CSi2O6 in C2; PBEsol; volume: 10.3 Å³/atom